DFT results

Br3I3Rb2S (R3m) by PET-OMat-S+D3(BJ) (machine-learned potential) → volume 35.1 Å³/atom
ordered PdSi0.5Ge0.5 (P21), uniaxial [010] strain of -1% by r2SCAN meta-GGA (remark: doubtful: it relaxed to a cell whose proportions differ from the given one's by over 8%) → volume 16.1 Å³/atom